We ran PBEsol on a (100)-oriented surface of Na2HgSnSe4 (sodium mercury tin selenide) (I-4) (10.1 Å thick film) and found that its calculated band gap is 1.5 eV.

When In6Al2Sb3P3As2 (Cm) is calculated with HSE06, the calculated band gap is 0.4 eV.

We ran BEEF-vdW on the (11-20) surface of Ti2CAs (R-3m) (7.9 Å film) and found that its calculated band gap is 0.0 eV.

When the (11-20) surface of KLi2AsBr6 (R-3) (10.0 Å film) is calculated with HSEsol, the calculated band gap is 3.4 eV.

When a (100)-oriented surface of Nb2Ti3C5 (niobium titanium carbide) (C2/m) (13.3 Å thick film) is calculated with HISS, the calculated band gap is 0.0 eV.

When a sheet of AlOCl (Pca21) (2 layers) is calculated with HSE12s, the calculated band gap is 5.9 eV.

When a (100)-oriented surface of FrAgF5 (francium silver fluoride) (C2/m) (8.9 Å thick film) is calculated with r2SCAN, the calculated band gap is 0.0 eV.

When the (110) surface of Nb4Ru5Zn (P4/mmm) (4.4 Å film) is calculated with vdW-DF2, the calculated band gap is 0.0 eV.